Simulation summary

r²SCAN+rVV10 run on ScF3(100) surface at its five-coordinated site, reaction Sc* + 3 F* + 2 HI(g) → Sc vacancy + ScFI2(g) + 2 HF(g) at a top Sc atom (originally bonded to 5 F), A = 1.62 nm² per surface cell (remark: this method missed its lab check on which materials etch; includes a rearrangement of the surface; the vacancy's form may be peculiar to r2SCAN+rVV10) finished: overall ΔE per removed atom = 5.79 eV
r²SCAN-D4/SMD//B3LYP-D4 run on Si–Ge bond oxidation in SiH2(GeH3)-GeH3 (SiGe model cluster) by aqueous HO2⁻, 4 additional explicit water molecules, 1 M etchant, stepwise oxidation (remark: this method missed its lab check; the change with temperature is unreliable; ωB97M-V's barriers for Ge and SiGe are far above those from measured etch rates) finished: log10 k (Eyring, per bond, k in s⁻¹, 80 °C, 1 M etchant) = 5.9
HSE06 ΔSCF on r²SCAN geometries run on amorphous In-Ga oxide (In:Ga = 1:2), O atom (neighbours Ga at 1.83 Å (which has 4 O), Ga at 1.85 Å (4 O), In at 2.53 Å (6 O); 2.79 Å from the defect) at an O vacancy (charge +2; the missing O was bonded to 1 In and 3 Ga; nearest metals Ga at 1.8 Å, Ga at 2.3 Å, In at 2.8 Å, Ga at 3.2 Å and Ga at 3.5 Å) (remark: not checked against measurements; a learned potential made the glass; without the cell's charged background, about 0.2 eV higher per unit of positive charge) finished: O 1s core-level shift (CLS) from the mean O binding energy in the pristine film = -0.20 eV
r²SCAN+rVV10 run on 2D ZrOI2 (monolayer, NbOI2 prototype), without the polar distortion, lattice held at that of the polar form (remark: not checked against measurements; it has no polar well) finished: E − E_polar = 0.0 meV per 8-atom cell
r²SCAN+rVV10 run on α-PdCl2, (110) surface, top Pd atom (originally bonded to 4 Cl) carrying 1 OCH3 (the surface has 1 Cl fewer), A = 1.55 nm² per surface cell finished: Bader atomic charge of Pd = 0.75 e, total ligand charge from Bader analysis = -0.37 e, displacement of the Pd atom away from the surface = -0.01 Å, shortest surface bond of the Pd atom = 2.31 Å, no. of Pd-surface bonds left = 3
r²SCAN+rVV10 run on w-AlN(0001) capacitor (Pt(111) electrodes, shorted, V = 0), 8 cation planes thick, fcc Pt strained to fit the film, single domain, with 1/3 O added for each outermost cation at its top interface, polarized away from the top interface (remark: not checked against measurements; an electrode reconstructed; an interface reacted) finished: ratio of the out-of-plane polarization in the middle of the film to that of the bulk = 100 %
harmonic transition-state theory on RPBE//rev-vdW-DF2 run on the reaction Rh(cyclo[C(CH2)CHCHCHCH])* → Rh* + cyclo[C(CH2)CHCHCHCH]* on Rh(100) finished: log10(k_rev/s⁻¹) at 300 °C, per site at unit coverages = 5.1
BEEF-vdW on rescaled rev-vdW-DF2 geometries run on H in-diffusion at θ-CuAl2(001) (Al termination), H coverage 1.4 atoms/nm², from the most stable surface site to the most stable subsurface site up to 2.15 Å deep (remark: not checked against measurements) finished: zero-point-exclusive overall barrier height = 0.97 eV
transition-state theory with Eckart tunneling on CCSD(T)//ωB97X-D3(BJ) run on gas-phase ligand exchange PtH2(CH3)Cp + BH3 → PtH3Cp + BH2CH3 (remark: not checked against measurements; a lower saddle may exist; part of the path wasn't followed, so the barrier may be higher; its basis overbinds saddles with such heavy atoms, so the barrier is probably too low) finished: log₁₀ of the rate coefficient in cm³ molecule⁻¹ s⁻¹ at 100 °C in the high-pressure limit = -23.4, log₁₀ of the rate coefficient in cm³ molecule⁻¹ s⁻¹ at 200 °C in the high-pressure limit = -21.2, log₁₀ of the rate coefficient in cm³ molecule⁻¹ s⁻¹ at 300 °C in the high-pressure limit = -19.8, log₁₀ of the rate coefficient in cm³ molecule⁻¹ s⁻¹ at 400 °C in the high-pressure limit = -18.7
r2SCAN run on amorphous In-Ga-Zn-O (In:Ga:Zn = 3:1:1), In atom (with a share of the trapped electrons; neighbours O at 2.23, 2.25, 2.28, 2.28 and 2.39 Å; nearest metal Ga at 2.65 Å; 2.62 Å from the defect) at interstitial H (charge -1; as a hydroxyl; nearest metals Ga at 2.4 Å, In at 2.5 Å, In at 2.6 Å, Ga at 2.9 Å and In at 3.1 Å) (remark: a learned potential made the glass; it may ionize in a larger cell; metals trap two of the electrons, and in HSE06 such forms are almost never as stable as charge +1; includes a lasting rearrangement of the glass) finished: number of s electrons gained within the atom's sphere on introducing the defect = 0.10
HSE06 run on hafnium orthosilicate (HfSiO4) (I41/amd), Ti(Hf)-N(O), charge 0, spin 1/2, about Cs symmetry, nucleus: O with 1 Si at 1.63 Å and 2 Hf at 2.11 to 2.28 Å, 2.86 Å from the atom with the most spin, mean of 2 alike finished: smallest-magnitude principal value of the ¹⁷O hyperfine tensor = -3.04 MHz, principal component of A(¹⁷O) with the second-largest magnitude = -3.13 MHz, largest-magnitude principal value of the ¹⁷O hyperfine tensor = -12.5 MHz, core spin-polarisation contribution to A_iso(¹⁷O) = 2.29 MHz
LAK on r²SCAN geometries run on amorphous form of Ga2O3, Ga atom (bonded to 6 O; 3.75 Å from the defect) at an O vacancy holding one H (charge -1; as H on metal; the missing O was bonded to 3 Ga; nearest metals Ga at 1.7 Å, Ga at 1.9 Å, Ga at 2.1 Å, Ga at 3.1 Å and Ga at 3.3 Å) (remark: such values missed their lab check; a learned potential made the glass; metals trap two of the electrons; includes a lasting rearrangement of the glass; the sign means little, as η is near 1) finished: ⁷¹Ga QCC (C_Q) = 6.7 MHz
RPBE + dilute-defect thermodynamics run on Al6 Re1 (Cmcm), off-stoichiometric, +0.2 at.% Re (remark: the same calculation in r2SCAN missed its lab check on diffusion in compounds; a lower path may exist; may not be converged with the cell's size) finished: effective activation energy for Re vacancy-mediated diffusion along the a axis at 300 °C (formation + migration) = 6.58 eV
r²SCAN-D4/SMD//B3LYP-D4 run on aqueous oxidation of the Si-Si bond of Si(OSiH3)(SiH3)(OH)-SiH3 (a cluster model of silicon with oxygen) by peracetic acid, 3 additional explicit water molecules, 1 M etchant, stepwise oxidation, alternative to the lowest pathway found (remark: this method missed its lab check) finished: activation free energy at 25 °C (largest rise from the reactants or any earlier minimum) = 53.8 kJ mol⁻¹
PBE0-D3(BJ)/SMD//B3LYP-D4 run on reaction in water in which peracetic acid oxidizes the Si–Si bond of Si(OH)3–SiH2F (a molecular model of silicon), 3 additional explicit water molecules, 1 M etchant, stepwise oxidation (remark: this method missed its lab check; a lower path may exist) finished: activation free energy at 25 °C (largest rise from the reactants or any earlier minimum) = 47.6 kJ mol⁻¹, log10 k (Eyring, per bond, k in s⁻¹, 25 °C, 1 M etchant) = 4.5
r²SCAN ΔSCF on r²SCAN+rVV10 geometries run on bare monoclinic-phase HfO2 (-111) substrate, N atom (in C2H6N; bonded to 2 C, and to Hf of the surface) of the adsorbed product of the step Ta(NMe2)5 → Ta(NMe2)4* + NMe2*, θ = 0.76 nm⁻² (remark: not checked against measurements; the product may have lower forms) finished: N 1s binding energy shift with respect to N bonded to 2 C and Ta in gaseous pentakis(dimethylamido)tantalum, average of 5 such atoms = -0.72 eV, initial-state component of the N 1s core-level shift (CLS) with respect to N bonded to 2 C and Ta in the free Ta(NMe2)5 molecule, averaged over the 5 such atoms = 0.17 eV, relaxation contribution to the N 1s BE shift relative to N bonded to 2 C and Ta in the free Ta(NMe2)5 molecule, a mean over 5 such atoms = -0.89 eV
HSE06 run on monoclinic zirconium dioxide, Ir(Zr), charge +2, spin 3/2, about C1 symmetry, nucleus: Ir with 6 O at 1.87 to 2.01 Å, part of the defect and with the most spin (remark: transition-metal guests' couplings missed their lab check; the orbital term is left out, and may be large; the isotropic part lacks core polarization; in a test radical the isotropic part was over 25% off the all-electron value) finished: anisotropic ¹⁹³Ir hyperfine constant b (A∥ = a + 2b) = 1.24 MHz
HSE06 on r²SCAN geometries run on heavily doped InSb (F-43m) with 3.12% substitution of In by Tl ([Tl] = 4.5×10²⁰ cm⁻³), periodically arranged neutral impurities, cell dimensions from r2SCAN+rVV10 for the undoped crystal, no spin-orbit interaction (remark: this method missed its lab check) finished: calculated doped-minus-undoped band gap difference using the host-like band edges = -0.056 eV
r²SCAN molecular dynamics run on free monolayer of h-BN, one impact of a neutral 25 eV Ne atom, incident along the normal, on a line that passes 0.71 Å from B at the top and 0.73 Å from N at the top, slab at 0 K (remark: one trajectory, not a mean) finished: Ne projectile depth at deepest penetration (from the topmost host atom, positive downward) = -0.73 Å, distance of closest approach between the projectile and any B atom = 1.20 Å, distance of closest approach between the projectile and any N atom = 1.45 Å, peak recoil kinetic energy of any single B atom in the slab = 4.13 eV, peak recoil kinetic energy of any single N atom in the slab = 9.58 eV
HSE06 run on an O vacancy near the interface of SiO2 on the polar faces of Al0.25Ga0.75N, 5.6 Å into the amorphous SiO2 from interface 1, the metal face, (0001), of Al0.25Ga0.75N against SiO2, at a site bonded to 2 Si (remark: one site in one model; not converged with the cell's size; this method missed its lab check; includes rebonding) finished: mass-weighted displacement ΔQ between charge states +1 and 0 = 20.1 amu^½ Å
r²SCAN+rVV10 run on Al4Sb3As (P-43m), Pd on Al's site, an ordered alloy (remark: this charge state isn't settled) finished: Bader charge of the Pd atom in charge state -1 = -0.31 e
DD-PBE0 on HSE06 geometries run on wurtzite aluminum nitride (P63mc), Zr(Al)-Ti(Al), charge 0, spin 1, about Cs symmetry, nucleus: Al with 4 N at 1.88 to 1.91 Å, 3.02 Å from the atom with the most spin, mean of 2 alike (remark: the ground state is unsure) finished: ²⁷Al quadrupolar coupling constant = -1.91 MHz, local spin population from Voronoi analysis = 0.003 electrons
harmonic transition-state theory on rev-vdW-DF2 run on reaction MoH2Cp2* + O* → MoH2(cyclo[CCHCHCHCH])(Cp)* + OH* on Mo(110) precovered with 11.4 O per nm², lateral cell area: 1.75 nm² (remark: this method missed its lab check on clean surfaces' barriers; an adsorbate's ring lies on the surface, and has nearly left its metal; the layer rearranges into a lower form than its reference; the layer has a lower arrangement that the search missed; the barrier may be far too high, as the path may not begin at the reactant's lowest pose; the layer rearranges into a higher form than its reference, and a lower one may exist; may be too fast, as any rise to the separated fragments isn't counted) finished: log10 of the forward rate constant in site⁻¹ s⁻¹ at 200 °C and unit coverages = -3.9, log10 of the forward rate constant in site⁻¹ s⁻¹ at 300 °C and unit coverages = -0.8, log10 of the forward rate constant in site⁻¹ s⁻¹ at 400 °C and unit coverages = 1.4
LDA on rescaled PBEsol geometries run on Ni (Fm-3m), (301) surface, unreconstructed, vicinal to (100) (remark: not checked against measurements) finished: work function φ = 4.99 eV; vs experimental value: Ni (Fm-3m): work function = 5.1 eV